Calculated properties

| crystal | space group | case | functional | result |
|---|---|---|---|---|
| Bi2 S1 | P-3m1, trigonal | (0001) surface plane, different surface termination | r2SCAN+rVV10 | work function 4.42 eV |
| Mo2 O8 Ta1 | Cm, monoclinic | - | r2SCAN+U+rVV10 | ΔH_f -2.25 eV atom⁻¹ |
| copper(II) metaarsenite | P42/mbc, tetragonal | - | r²SCAN | ⟨γ⟩_Wulff 0.20 J m-2; Wulff area ratio A_{hkl}/A_total for the dominant form 72 %; flatness of the minimum-surface-energy crystal shape 1; equilibrium crystal shape (ECS) elongation 3.86; particle sphericity from the Wulff construction 0.73; formation energy of a 5 nm nanoparticle -1.099 eV atom⁻¹ |
| Sr2YSc2O6 | I4/mmm | - | r²SCAN | E_surf for the lowest-energy termination of the most easily formed face 0.32 J m-2; work function Φ for the most stable facet and termination 2.59 eV |
| Ca4 H8 O7 S1 | P3m1, trigonal | - | r2SCAN+rVV10 | D_calc 2.19 g/cm^3; signed distance to the hull of all other phases (positive above) 42 meV per atom; crystal binding energy relative to isolated atoms 4.43 eV atom⁻¹ |
| Al1 Pt3 | Pm-3m, cubic | - | r²SCAN | computed electronic band gap 0.00 eV |
| LuPaO4 | R-3m | - | HSE06 | ΔH_f -3.83 eV atom⁻¹ |
| SrIrTlH6 | F-43m | (551) surface | r²SCAN | E_surf 0.28 J m-2 |